{"compound": "OH-terminated Cu2O(100) (5.6 bridging groups per nm², a model for native Cu oxide) relative to OH-terminated amorphous SiO2 (4.1 groups per nm²)", "system": "initial uptake of HfCl4 after the inhibitor ethanol (100 Pa; a layer with a one-molecule gap in each cell wherever it stays), precursor pressure at the surface 10 Pa", "method": "transition-state theory on rev-vdW-DF2//r2SCAN+rVV10 (no better than guessing on published processes)", "remark": "this method missed its lab check on sticking probabilities; first steps on ideal surfaces, not a film's selectivity; one patch of a glass that a learned potential made; the limits are for a further step that takes 1 s or no time; the slab has a lower form; this approach missed its lab check on selectivity; uptake on oxidised Cu may be too low", "lower limit of log10 of the uptake rate on oxidized Cu over that on SiO2 at 150 °C": -6.0, "lower limit of log10 of the uptake rate on oxidized Cu over that on SiO2 at 250 °C": -5.3, "lower limit of log10 of the uptake rate on oxidized Cu over that on SiO2 at 350 °C": -4.5, "upper bound on log10(rox-Cu/r_SiO2) at 150 °C": -0.3, "upper bound on log10(rox-Cu/r_SiO2) at 250 °C": -0.5, "upper bound on log10(rox-Cu/r_SiO2) at 350 °C": -0.5}